Calculated properties

With DFT-HSE06, we obtain for a Zr atom (bonded to 5 O at 2.05 to 2.14 Å; 2.5 Å from the defect's centre; 0.9 Å into the amorphous ZrO2 from the interface) at an O vacancy (charge -1; spin moment 1 μB; 1.9 Å into the amorphous ZrO2 from the interface) in a stack of ZrO₂ on Al₂O₃ (both amorphous) (remark: one small model of the interface) a ground-state intrinsic atomic orbital charge q_IAO of Zr of 1.20 e.